magnesium aluminum telluride Mg4Al2Te7 (space group Cc) / r2SCAN / theoretical band gap: 2.6 eV
CsCuZnTiSe4 (space group P2) / HSEsol / theoretical band gap: 2.5 eV